According to PBE0-D3(BJ)//ωB97X-D3(BJ), the product adduct in the gas-phase ligand-exchange reaction of MoO2F2 with SiH(CH3)3 to give MoH(O)2F and SiF(CH3)3 (S = 0) (remark: not checked against measurements) has an enthalpy at 298 K relative to the separated reactants of -59.1 kJ/mol.
According to ωB97X-D3(BJ), gaseous Nb(HCOO)(CH3)3Cl has a dipole moment of 2.58 D.
According to DFT-r2SCAN, a C dangling bond (backed by three C, a C on a Si site of the top layer) with added S near the interface of SiO2 on the polar faces of 4H-SiC (model 4) (1.1 Å into the 4H-SiC from interface 1, the Si face, (0001), of 4H-SiC against SiO2) (remark: one site in one model; the site was built around H, so may be tight; a lower structure may be missing; its depth differs with its charge; not checked against measurements) has a passivation reaction energy (negative if exothermic) exchanging atoms with orthorhombic S8 (Fermi level at mid-gap of 4H-SiC) of 0.78 eV and a passivation reaction energy (negative if exothermic) from H2S, releasing H2 (Fermi level at mid-gap of 4H-SiC) of 1.06 eV.
At the rev-vdW-DF2 level, SiH2I2* → SiHI2* + H* on Si-terminated Mo3Si(110) with 8.9 Si/nm² preadsorbed (surface cell area 1.35 nm²) (remark: DFT didn't follow the whole path) shows a Si-H distance in the transition state (breaking bond) of 1.56 Å, a magnitude of the transition state's imaginary frequency (rigid slab) of 27 cm-1, a net Bader charge on the adsorbate in the transition state of -0.05 e and a zero-point correction to the forward barrier of -0.04 eV.
According to r2SCAN-D4/SMD//B3LYP-D4, aqueous-phase scission of the germanium–selenium bond in GeH2(OH)-SeGeH3 (a molecular model for GeSe) by HF (extra explicit waters: 3, etchant: 1 M, mechanism: associative) (remark: this method missed its lab check; the change with temperature is unreliable) has a log10 of the Eyring rate per bond in s⁻¹ (80 °C, 1 mol/L of etchant) of 2.4.
At the rev-vdW-DF2//r2SCAN+rVV10 level, the reaction Al(OH)* + F* + H2O(g) → Al(OH)2* + HF(g) at the added Al atom (originally bonded to 5 F) on defective α-AlF3(01-12) surface with one AlF3 added as an ad-unit (1.92 nm² surface cell) (remark: not checked against measurements) shows a reaction energy of the ligand's uptake of 0.09 eV.
At the RPBE level, the Ru (11-22)[1-100] STGB (hcp) (0 K tensile test along the GB normal without lateral cell relaxation, 450 eV cutoff, 44-site bicrystal with a minimum width of 4.7 Å and a boundary every 13 Å) (remark: not checked against measurements; a rearranged structure's, as it gave way in part first, so it may depend much on the loading steps; usually a few % past an instability) shows an ideal tensile strength (the highest normal stress) of 33.5 GPa.
According to r2SCAN on PBEsol geometries, Ru randomly substituted for W in W [Im-3m] (c = 3.0/100 per lattice site) has a rough share of the projected density of states at the Fermi level (on W) of 91 % and a rough share of the projected density of states at the Fermi level (on Ru) of 10 %.
At the HSE06-D3(BJ)//r2SCAN+rVV10 with a CCSD(T) cluster correction level, the reaction C2H2(g) → C2H2* (addition to dangling bonds; one C atom bonds to the bare site) at a bare C atom on otherwise H-covered diamond(110) (a neighbouring C bears H, 1.07 nm² cell) (remark: not checked against measurements) shows an adsorption energy before reaction (negative if bound) of -0.24 eV and a reaction energy (from the separated reactants to the product) of -0.45 eV.
At the one-shot HSE06 on r2SCAN+rVV10 orbitals and geometries level, a free-standing (101) film of 6 cation layers cut from anatase (I41/amd) TiO2 (2×1 cell, bare, doped with 2 Sm for Ti and 1 O vacancy per 39 Å² cell, dopants in the second cation layer) (remark: the same calculation in r2SCAN+rVV10 missed its lab check) shows a segregation energy from the film's middle (negative if favorable) of -0.218 eV per Sm.
According to HISS, the (Be_Ga + v_As) complex in zinc-blende AsGa (spin magnetic moments of 1 and 0 μB in charge states -1 and -2, respectively) (remark: one charge is never the lowest (negative U); the pair isn't bound at some charges; one vibration describes it poorly; such values missed their lab check) has a Huang Rhys factor (charge -1, from the geometry of charge -2) of 54, an effective phonon energy (charge -1, along the -1/-2 configuration coordinate) of 10 meV, a Huang Rhys factor (charge -2, from the geometry of charge -1) of 41, an effective phonon energy (charge -2, along the -1/-2 configuration coordinate) of 14 meV and an emission width at 0 K (hole capture at charge -2) of 0.13 eV.
At the DFT-r2SCAN level, a single Cl atom inserted into amorphous TaC (avg. over cells, w/o ZPE) (remark: not checked against measurements; the glass itself settled at a site, which makes this unsure; a cell of the glass isn't fully settled; a most stable site has a host atom moved to another place, and a lower one may have been missed; a site's energy may be too low, if the glass itself settled; a learned potential made the glass) shows a solution energy at the most stable site (per atom, from Cl2 gas) of -0.61 eV.
According to PBEsol on rescaled r2SCAN geometries, an unsupported (101) film with a thickness of 1.12 nm, made of Mo2N [I41/amd] (18-layer slab, Mo-terminated on both sides, surface layer 0.94 Å above the next Mo/N layer before relaxation) (remark: this method missed its lab check on elements' work functions) has a work function of 3.98 eV.
According to DFT-HSE06, the (N_S + Re_Mo) complex in 2H-MoS2 [P63/mmc] (2H polytype, at the measured lattice, charge 0, Cs symmetry, local vibrational mode: the highest of 4) has a harmonic wavenumber of 598 cm-1.
At the ωB97X-D3(BJ) level, the exchange reaction NbH2F3(g) + SiH4(g) → NbH3F2(g) + SiH3F(g) shows a Nb-F distance (reacting bond in the first reactant) of 1.86 Å, a Nb-F Mayer bond order (reacting bond in the first reactant) of 0.97, a Hirshfeld charge on the Nb in the first reactant of 0.95 e, a Si-H distance (reacting bond in the second reactant) of 1.48 Å, a Si-H Mayer bond order (reacting bond in the second reactant) of 0.96 and a Hirshfeld charge on the Si in the second reactant of 0.29 e.
According to harmonic transition-state theory on optB88-vdW//rev-vdW-DF2, the reaction CH3CH2I* → CH2CH2I* + H* on Rh(111) precovered with 5.0 I per nm² (1.01 nm² cell) (remark: the same calculation in rev-vdW-DF2 missed its lab check on clean surfaces' barriers; an adsorbed state may be short-lived) has a log10 of the backward rate constant in s⁻¹ (300 °C, per site at unit coverages) of 8.8.
According to HSE06 ΔSCF on r2SCAN+rVV10 geometries, a C atom (in C5H13InNO; bonded to 2 H and 2 C) of the adsorbed product of the step O-InMe(dmp)* + H2O → O-In(OH)(dmp)* + CH4 (earlier: InMe2(dmp) binds at O-H and loses Me as CH4; dmp = 3-dimethylaminopropyl) on hydroxylated wz-ZnO(0001) (5.6 μ-OH nm⁻²) (coverage 0.92 × 10¹⁴ cm⁻²) (remark: its lab check passed, but had no case like this; the slab has an unscreened polarization field; the slab's own field lowers the top's lines by roughly 0.2 eV against the substrate's; the product may have lower forms) has a core-level C 1s binding energy (from the vacuum level of the adsorbate-free surface, calibrated to one measured line) of 288.73 eV.
At the r2SCAN+rVV10 level, the etch step (*CH2)(*O)2SiF + H(g) → (*CH2)(*O)SiHF + *O• (H• breaking the Si-O back bond, from the Si side; CH2 in place of one of the site's O neighbours) on α-cristobalite SiO2(101) with 4.9 single silanols per nm² (1.63 nm² cell) (remark: the saddle may be that of another motion; charges from the smooth valence density) shows a Bader charge of the reacting O atom at the transition state of -0.88 e, a Bader charge of the reacting Si atom at the transition state of 3.00 e and a Bader charge of the reacting H atom at the transition state of -0.65 e.
According to PBEsol ΔSCF on HSE06+D3(BJ) geometries, a W atom (bonded to 1 H at 1.69 Å and 5 Se at 2.51 to 2.54 Å; bonded to the added H; 3.1 Å into the monolayer WSe2 from the other interface) at a Se vacancy with added 2 H (charge 0; 2.0 Å into the monolayer WSe2 from the interface) in a stack of a-HfO2/ML-WSe2 (remark: atoms' shifts narrowly missed their lab check; one small model of the interface) has a core-level W 4f binding-energy shift (relative to the same atom without the defect) of -0.38 eV, an initial-state part of the W 4f shift (relative to the same atom without the defect) of -0.43 eV and a final-state (screening) part of the W 4f shift (relative to the same atom without the defect) of 0.05 eV.
At the r2SCAN on HSE06 geometries level, the (Ga_Hf + H_i) complex in ordered Hf0.5Zr0.5O2 [Pc] (polar orthorhombic phase, Hf and Zr in alternate (001) planes, charge -1, spin 1/2, about C1 symmetry, nucleus: O with 1 Ga at 1.99 Å, 2 Zr at 2.17 to 2.21 Å and 1 Hf at 2.23 Å, 1.99 Å from the atom with the most spin) (remark: this charge is never the stable one) shows a net spin on the atom (in its Voronoi cell) of 0.061 electrons.
According to transition-state theory with Eckart tunneling on ωB97M-V//ωB97X-D3(BJ), the gas-phase ligand exchange Mo(CH2CHCH2)Cp(CO)2 + AlI3 → MoCpI(CO)2 + Al(CH2CHCH2)I2 (remark: not checked against measurements) has a log10 of the rate constant in cm³ molecule⁻¹ s⁻¹ (100 °C, high-pressure limit) of -23.9, a log10 of the rate constant in cm³ molecule⁻¹ s⁻¹ (200 °C, high-pressure limit) of -20.5, a log10 of the rate constant in cm³ molecule⁻¹ s⁻¹ (300 °C, high-pressure limit) of -19.2 and a log10 of the rate constant in cm³ molecule⁻¹ s⁻¹ (400 °C, high-pressure limit) of -18.7.
According to TASK, a vacant Ga site holding 3 added H near the interface between amorphous SiO2 and the amorphous InGaZnO4 beneath it (d_int = 2.6 Å (in a-InGaZnO4, from interface #1)) (remark: one site in one model; shallow levels aren't counted; includes a wider rearrangement of the stack) has a stable charge across the gap of amorphous InGaZnO4 of 0.00 e.
At the DFT-HSE06 level, an O vacancy with added H near the interface of amorphous Al2O3 on amorphous InGa3Zn2O8 (2.0 Å into the amorphous Al2O3 from interface 1) (remark: one site in one model; the defect moves or rebonds away from this site; an unsure charge correction; a lower structure may be missing; the passivant doesn't stay bonded at the defect; includes a wider rearrangement of the stack; not checked against measurements) shows a passivation reaction energy (negative if exothermic) exchanging atoms with H2 molecules (Fermi level at mid-gap of amorphous InGa3Zn2O8) of -1.93 eV.
According to DFT-r2SCAN, the (Be_Ga + P_N) complex in wurtzite GaN (charge +1, C1 symmetry, local vibrational mode: the 5th highest of 8, mostly of atoms other than the defect's Be, in a phonon gap) (remark: its lab check passed, but had no case like this) has a harmonic wavenumber of 467 cm-1.
At the r2SCAN+rVV10 level, substrate-free 1L black phosphorus (phosphorene) with one adsorbed Si atom shows a most stable charge with Fermi level in mid gap of 0.00 e.
At the ωB97M-V/SMD//B3LYP-D4 level, the third intermediate in the aqueous cleavage of the B-N bond of B(NH2)2-NHB(NH2)2 (a cluster model of boron nitride) by water (helped by H3PO4) (3 further explicit waters, etchant at 1 mol/L, associative path; at this point: adduct) shows a B-N Wiberg bond order (bond to the leaving group) of 0.69, an intrinsic atomic orbital charge on the central B of 0.83 e, an intrinsic atomic orbital charge on the leaving N of -0.72 e and a B-O Wiberg bond order (new bond) of 0.93.
According to HSE06 on r2SCAN geometries, a Ga atom (neighbours O at 1.82, 1.84 and 1.87 Å; nearest metal Ga at 2.54 Å; 1.95 Å from the defect) with the most spin in its sphere at an O vacancy holding one H (charge 0; as H on metal; the missing O was bonded to 3 Ga; nearest metals Ga at 1.6 Å, Ga at 2.0 Å, Ga at 2.1 Å, Zn at 3.2 Å and Zn at 3.3 Å) in gallium zinc oxide (amorphous, 1 Ga per 1 Zn) (remark: not checked against measurements; a learned potential made the glass; it may ionize in a larger cell; this method's Ga and In couplings were 30 to 70% too small in two measured radicals; the isotropic part lacks core polarization; this form is never the stable one in HSE06) has an isotropic ⁶⁹Ga hyperfine coupling of 1689 MHz, a principal ⁶⁹Ga hyperfine value (smallest in size) of 1620 MHz, a principal ⁶⁹Ga hyperfine value (middle in size) of 1621 MHz and a principal ⁶⁹Ga hyperfine value (largest in size) of 1825 MHz.
According to DFT-r2SCAN, a Ga atom (neighbours O at 1.85, 1.88, 1.89, 1.97 and 2.04 Å; nearest metal Zn at 2.85 Å; 3.62 Å from the defect) at an O vacancy (charge +1; the missing O was bonded to 2 Ga and 1 Zn; nearest metals Ga at 1.6 Å, Zn at 1.8 Å, Ga at 3.1 Å, Zn at 3.3 Å and Ga at 3.5 Å) in amorphous Ga-Zn oxide (Ga:Zn = 2:1) (remark: not checked against measurements; a learned potential made the glass; this method's Ga and In couplings were 30 to 70% too small in two measured radicals; the isotropic part lacks core polarization; this form is never the stable one in HSE06) has an isotropic ⁶⁹Ga hyperfine coupling of 40.4 MHz, a principal ⁶⁹Ga hyperfine value (smallest in size) of 38.4 MHz, a principal ⁶⁹Ga hyperfine value (middle in size) of 39.8 MHz and a principal ⁶⁹Ga hyperfine value (largest in size) of 43.0 MHz.
According to DFT-HSE06, interstitial-type H defect near the boundary of non-crystalline HfO2 on non-crystalline SiO2 (3.4 Å from interface 1 in a-SiO2, bonded to 1 O for q = +1 and to 1 Si for q = -1) (remark: one site in one model; a metastable level; this method missed its lab check) has a transition level above valence band of amorphous HfO2 (+1/0) of 5.30 eV, a transition level below conduction band of amorphous HfO2 (+1/0) of 0.26 eV, a transition level above valence band of amorphous SiO2 (+1/0) of 6.09 eV, a transition level below conduction band of amorphous SiO2 (+1/0) of 1.39 eV, a transition level above valence band of amorphous HfO2 (0/-1) of 2.06 eV and a transition level below conduction band of amorphous HfO2 (0/-1) of 3.50 eV.
At the r2SCAN+rVV10//rev-vdW-DF2 level, the reaction MoO2(acac)2* → MoO2(acac)* + acac* on Mo(110) precovered with 24.0 B per nm² (1.75 nm² cell, acac: acetylacetonate) (remark: the same calculation in rev-vdW-DF2 missed its lab check on clean surfaces' barriers; the search may have missed a lower arrangement of the layer; the saddle is mainly another motion than the bond's breaking; it binds differently on the clean surface) shows an energy of the transition state less that on the clean surface, both relative to the gas of 4.58 eV.
At the HISS level, the •Si≡Si_2O defect in the near-interface region of HfO2/SiO2 on (001)-oriented Si (structural model 2) (0.5 Å into the Si from interface 1, the upper (001) face of Si against SiO2, total charge 0, reaction: Si• + HF → Si-F + H) (remark: one path at one site in one model; the released atom ends up bonded, not free; an end point may not be fully relaxed; the reactants have a lower arrangement; not checked against measurements) shows an energy of the initial state relative to the neutral dangling bond alone and HF in the gas of -0.20 eV.
According to rev-vdW-DF2//r2SCAN+rVV10, the removal of one surface atom as GeCl2(g) on Ge(111) with one H on every top Ge atom after H→Cl exchange of 4.8 per nm² (1.25 nm² surface cell) (remark: not checked against measurements; an upper bound) has a removal energy (at the easiest site found, with any ligands taken from the surface) of 2.89 eV.